Computed values

With PET-OMAD-S+D3(BJ) (machine-learned potential), we obtain for Mg3PN3 in P63/mmc a cell volume per atom of 12.8 A^3/atom. With SevenNet-0 (machine-learned potential), we obtain for Ca2TaIr4Si3 in P-4m2, no. 115 a formation energy per atom of -0.82 eV/atom. Calculations on NaInSe2 in I-42d (on the lattice of NaInS2) with r2SCAN+rVV10 yield a hole effective mass m_h* harmonically averaged over directions of 0.512 mₑ. Calculations on Ba5Ga5Sn in P-6m2, no. 187 (+3.6% equibiaxial strain in (0001), other strain components zero) with rev-vdW-DF2 yield a theoretical electronic band gap of 0.00 eV.